First-principles data

We ran r2SCAN+rVV10 on orthorhombic Bi3InBa3 (Pnma) and found that its mean Bader charge (Ba) is 1.27 e, its mean Bader charge (In) is 0.18 e and its mean Bader charge (Bi) is -1.33 e. We ran DFT-r2SCAN on rhombohedral RhAuS2 (R-3m) and found that its electrons per atom (filled shells, Au 5d) is 9.5, its band centre from the valence band top (filled shells, Au 5d) is -3.13 eV, its electrons per atom (filled shells, Rh 4d) is 7.8, its band centre from the valence band top (filled shells, Rh 4d) is -2.59 eV, its electrons per atom (filled shells, S 3p) is 4.4 and its band centre from the valence band top (filled shells, S 3p) is -3.92 eV. We ran DFT-r2SCAN on cubic In2RuCoLa6 (Fm-3m) and found that its states at the Fermi level per eV per atom of its element (La 5d) is 0.76, its states at the Fermi level per eV per atom of its element (La 4f) is 0.11, its states at the Fermi level per eV per atom of its element (Co 3d) is 0.23, its states at the Fermi level per eV per atom of its element (Ru 4d) is 0.28, its states at the Fermi level per eV per atom of its element (In 5s) is 0.013 and its states at the Fermi level per eV per atom of its element (In 5p) is 1.34. We ran DFT-r2SCAN on cubic Zr7Te (Fm-3m) and found that its nearest neighbours (Zr–Te) is 3.17 Å and its nearest neighbours (Zr–Zr) is 3.17 Å. When monoclinic Ca6Si2O (P2_1/c) is calculated with DFT-r2SCAN, the energy above hull is 67 meV/atom, the cohesive energy is 3.77 eV/atom and the density is 2.32 g/cm³. When orthorhombic Ir5NiZr6 (Immm) is calculated with DFT-r2SCAN, the mean Bader charge (Zr) is 1.67 e, the mean Bader charge (Ni) is -1.06 e and the mean Bader charge (Ir) is -1.79 e. When orthorhombic V3O7 (Pmmn) is calculated with r2SCAN+U+rVV10, the elastic constant (C11) is 277 GPa, the elastic constant (C12) is 64.6 GPa, the elastic constant (C13) is 68.2 GPa, the elastic constant (C22) is 198 GPa, the elastic constant (C23) is 48.7 GPa and the elastic constant (C33) is 50.5 GPa. We ran DFT-HSE06 on tetragonal TaTiMnO6 (P4_2nm) and found that its theoretical least direct gap is 2.65 eV and its theoretical band gap with spin-orbit coupling is 2.64 eV. When monoclinic Au2SbS2 (C2/m) is calculated with r2SCAN+rVV10, the elastic constant (C11) is 35.2 GPa, the elastic constant (C12) is 22.2 GPa, the elastic constant (C13) is 22.8 GPa, the elastic constant (C22) is 75.9 GPa, the elastic constant (C23) is 37.4 GPa and the elastic constant (C33) is 41.4 GPa. We ran DFT-r2SCAN on tetragonal InNi3La2Ge4 (P-4m2) and found that its nearest neighbours (Ni–Ge) is 2.38 Å, its nearest neighbours (In–Ge) is 2.66 Å and its nearest neighbours (La–Ge) is 3.19 Å. We ran DFT-r2SCAN on orthorhombic AlMgFrF6 (Imma) and found that its mean electron effective mass is 0.45 electron masses. When orthorhombic ordered Cs0.75K0.25F (Cmmm) is calculated with DFT-r2SCAN, the hole mass (along a) is 1.5 m_e, the hole mass (along c) is 1.6 m_e and the hole mass (along b) is 20 m_e.